r2SCAN+rVV10 predicts that a freestanding (100)-oriented monoclinic ZrO2 (P21/c) thin film with a thickness of 5 cation layers (bare) (remark: not checked against measurements; the k-mesh can miss a band edge) has an electron affinity (from the bulk band edge, face with the higher vacuum level) of 3.63 eV and an electron affinity (from the bulk band edge, face with the lower vacuum level) of 3.36 eV.

HSE06 on r2SCAN+rVV10 geometries predicts that a polar o-phase (Pca21) Hf0.5Zr0.5O2 (111) film with 3 layers of metal ions and vacuum on both sides (polar axis c, Hf and Zr in alternate planes, with 4 × (O replaced by 2 F) on each face per 45 Å² cell) (remark: not checked against measurements; it may have no barrier to the lower form; only metastable; the k-mesh can miss a band edge) has an electron affinity (from the bulk band edge, polarization's positive face) of 4.35 eV and an electron affinity (from the bulk band edge, polarization's negative face) of 4.17 eV.

r2SCAN+rVV10 predicts that a free-standing (111) film of 5 cation layers cut from polar orthorhombic (Pca21) HfO2 (polar axis c, at +3% biaxial strain, bare) (remark: not checked against measurements; the k-mesh can miss a band edge) has an electron affinity (from the bulk band edge, polarization's positive face) of 1.91 eV and an electron affinity (from the bulk band edge, polarization's negative face) of 2.72 eV.

one-shot HSE06 on r2SCAN+rVV10 orbitals and geometries gives a free-standing TiO2(101) thin film (rutile, P42/mnm, 6 cation layers) (2×1 cell, with 5 HF taken up on each face per 50 Å² cell) (remark: not checked against measurements; some molecules are loosely bound and turn easily; sensitive to the arrangement of H; one-shot gaps come out too wide in this compound; the k-mesh can miss a band edge) an electron affinity (from the bulk band edge, mean of both faces) of 4.49 eV.